DFT results

Cu2GeSiAs4 [I-42m]; hybrid DFT (HSE06); electronic density of states near the Fermi level (within about 0.2 eV): 0.246 states/eV per atom
Ag2WS4 [I-42m], ε_[100] = +2%, uniaxial; r2SCAN+rVV10; softest optical mode frequency at q = 0 (negative if unstable): 47.27 1/cm
Mg4ZrAg [P4/mmm]; DFT (PBEsol); softest optical mode frequency at q = 0 (negative if unstable): 73.36 1/cm
KSmSe2 [R-3m], 1 GPa; PBEsol+SOC; electronic density of states near the Fermi level (within about 0.2 eV): 2.059 states/eV per atom; highest spin moment of any atom: 5.148 μB; maximum magnitude of the site-projected orbital moment: 1.980 μB
Cs2PbBr4 [C2/m]; DFT (r2SCAN); calculated electronic band gap: 3.25 eV
HfTi2N2 [Immm], at 2.5 GPa; DFT (PBEsol); atomic volume: 11.9 Å3/atom
MgSc2HfO6 [R-3]; PET-OMAD-S (machine-learned potential); bulk modulus: 123 GPa
MnCo5P [P4/mmm]; PET-OMat-S (machine-learned potential); elastic tensor component C44: 153.4 GPa; νH: 0.240; longitudinal acoustic velocity (polycrystalline average): 6.771 km s⁻¹; S-wave velocity of the polycrystalline material: 3.958 km s⁻¹; Debye temperature (elastic): 591.8 K
Zn4SnGe3N8 [P1]; PET-MAD-S 1.6 (machine-learned potential); arithmetic mean of the Voigt and Reuss shear moduli: 92.60 GPa; E_VRH: 235.0 GPa; maximum phonon frequency at Γ (simulation cell): 754.7 1/cm; alloy formation enthalpy from the Pna21 parent compounds ZnGeN2 and ZnSnN2: 11.78 meV per atom; νH: 0.269; longitudinal acoustic velocity (polycrystalline average): 6.867 km s⁻¹
MgIn2TiO6 [R3]; DFT (PBEsol); calculated electronic band gap: 2.69 eV
MoNi2Al [P63/mmc]; DFT (PBEsol) (remark: doubtful); intrinsic resistivity at 300 K: 127.4 μΩ-cm
SrCuZnGa2 [I-4m2]; hybrid DFT (HSE06); electronic density of states near the Fermi level (within about 0.2 eV): 0.396 states/eV per atom